DFT-PBE gives the (11-20) surface of Al3P2As (P3m1) (7.9 Å film) a mean NN distance of 2.369 angstrom, a vertical distance between the film's topmost and bottommost nuclei of 6.625 angstrom and a closest atom–atom distance of 2.337 angstrom. PBE+D3(BJ) gives a 2D form of ZrSnS2Se2 (No. 10) (2 layers thick) a mean NN distance of 2.612 angstrom, a thickness between the outermost atoms of 9.188 angstrom and an avg. interlayer spacing of 5.936 angstrom. DFT-PBEsol gives a (11-20)-oriented surface of TaNb3Mo2 (No. 164) (t_film = 9.1 Å) a mean NN distance of 2.700 angstrom, a vertical distance between the film's topmost and bottommost nuclei of 6.854 angstrom and a closest atom–atom distance of 2.654 angstrom. DFT-PBEsol predicts that a (11-20)-oriented surface of ZnSiN2 (No. 166) (t_film = 4.2 Å) has a mean NN distance of 1.926 angstrom, a vertical distance between the film's topmost and bottommost nuclei of 2.989 angstrom and a closest atom–atom distance of 1.841 angstrom. DFT-PBEsol predicts that a (100)-oriented surface of CoNiCu (No. 107) (t_film = 4.9 Å) has a mean NN distance of 2.351 angstrom, a vertical distance between the film's topmost and bottommost nuclei of 3.565 angstrom and a closest atom–atom distance of 2.241 angstrom. DFT-PBE predicts that a (11-20)-oriented surface of Ti4C3N (No. 166) (t_film = 6.1 Å) has a mean NN distance of 2.005 angstrom, a vertical distance between the film's topmost and bottommost nuclei of 4.537 angstrom and a closest atom–atom distance of 1.978 angstrom. DFT-PBEsol gives a (110)-oriented surface of zinc-blende GaN (No. 216) (t_film = 11.1 Å) a mean NN distance of 1.911 angstrom, a vertical distance between the film's topmost and bottommost nuclei of 9.605 angstrom and a closest atom–atom distance of 1.842 angstrom. DFT-PBEsol gives a (10-10)-oriented surface of LuF3 (No. 164) (t_film = 13.2 Å) a mean NN distance of 2.137 angstrom, a vertical distance between the film's topmost and bottommost nuclei of 11.98 angstrom and a closest atom–atom distance of 2.095 angstrom. rev-vdW-DF2 predicts that a sheet of Cr2F3Cl3 (R3) (2 layers) has a mean NN distance of 2.101 angstrom, a thickness between the outermost atoms of 7.564 angstrom and an avg. interlayer spacing of 5.208 angstrom. DFT-PBEsol predicts that a (100)-oriented surface of Hg5S2Se2Te (No. 44) (t_film = 6.5 Å) has a mean NN distance of 2.580 angstrom, a vertical distance between the film's topmost and bottommost nuclei of 5.007 angstrom and a closest atom–atom distance of 2.494 angstrom. DFT-PBE predicts that a (010)-oriented surface of CaLa5 (No. 12) (t_film = 7.5 Å) has a mean NN distance of 3.573 angstrom, a vertical distance between the film's topmost and bottommost nuclei of 5.875 angstrom and a closest atom–atom distance of 3.500 angstrom. DFT-PBE predicts that a (11-20)-oriented surface of CdZnSSe (No. 160) (t_film = 8.2 Å) has a mean NN distance of 2.415 angstrom, a vertical distance between the film's topmost and bottommost nuclei of 7.044 angstrom and a closest atom–atom distance of 2.314 angstrom. DFT-PBE gives a (010)-oriented surface of TaNb2CN2 (No. 44) (t_film = 8.8 Å) a mean NN distance of 2.148 angstrom, a vertical distance between the film's topmost and bottommost nuclei of 7.090 angstrom and a closest atom–atom distance of 2.055 angstrom. DFT-PBEsol predicts that a 2D form of Sn2Ge2H (F substituted for the outermost H atoms) has a mean NN distance of 2.285 angstrom, a thickness between the outermost atoms of 14.96 angstrom and a shortest interatomic distance between a substituted site and the remainder of the film of 1.922 angstrom. r2SCAN+D3(BJ) predicts that a 2D form of ZrSn3S8 (No. 12) (2 layers thick) has a mean NN distance of 2.562 angstrom, a thickness between the outermost atoms of 8.936 angstrom and an avg. interlayer spacing of 5.970 angstrom. DFT-PBEsol gives the (11-20) surface of PtPb (P63/mmc) (6.5 Å film) a mean NN distance of 2.747 angstrom, a vertical distance between the film's topmost and bottommost nuclei of 4.280 angstrom and a closest atom–atom distance of 2.734 angstrom. DFT-PBEsol gives a (111) surface slab of Cu (thickness ~8 Å, Co replacing the outermost Cu atoms) a mean NN distance of 2.503 angstrom, a thickness between the outermost atoms of 6.155 angstrom and a shortest interatomic distance between a substituted site and the remainder of the film of 2.503 angstrom. DFT-PBEsol gives a (11-20)-oriented surface of ZnSnCTe (No. 160) (t_film = 3.8 Å) a mean NN distance of 2.171 angstrom, a vertical distance between the film's topmost and bottommost nuclei of 2.355 angstrom and a closest atom–atom distance of 1.920 angstrom. DFT-PBEsol gives a (11-20)-oriented surface of Nb2CN (No. 156) (t_film = 9.8 Å) a mean NN distance of 2.009 angstrom, a vertical distance between the film's topmost and bottommost nuclei of 8.230 angstrom and a closest atom–atom distance of 1.965 angstrom. DFT-PBEsol predicts that a (100) surface slab of Sn (thickness ~9 Å, Ge replacing the outermost Sn atoms) has a mean NN distance of 2.877 angstrom, a thickness between the outermost atoms of 4.809 angstrom and a shortest interatomic distance between a substituted site and the remainder of the film of 2.877 angstrom. DFT-PBE gives a (11-20)-oriented surface of Ca2P (No. 166) (t_film = 10.4 Å) a mean NN distance of 2.768 angstrom, a vertical distance between the film's topmost and bottommost nuclei of 8.521 angstrom and a closest atom–atom distance of 2.694 angstrom. DFT-PBE predicts that a (100)-oriented surface of NbWSi4 (No. 12) (t_film = 16.1 Å) has a mean NN distance of 2.601 angstrom, a vertical distance between the film's topmost and bottommost nuclei of 14.47 angstrom and a closest atom–atom distance of 2.542 angstrom. DFT-r2SCAN predicts that a (11-20)-oriented surface of HgZnSeTe (No. 160) (t_film = 4.3 Å) has a mean NN distance of 2.491 angstrom, a vertical distance between the film's topmost and bottommost nuclei of 2.632 angstrom and a closest atom–atom distance of 2.396 angstrom. PBE+D3(BJ) gives a 2D form of W2Se3Te (No. 26) (2 layers thick) a mean NN distance of 2.568 angstrom, a thickness between the outermost atoms of 10.17 angstrom and an avg. interlayer spacing of 6.584 angstrom.